intermetallic Ir3Ga2Al (space group P4/mmm) was studied in BEEF-vdW, where its volume equals 14.2 Å³/atom.

Within r²SCAN, PdNiF6 (space group R-3) is found to have a largest spin moment on one atom of 1.703 μB.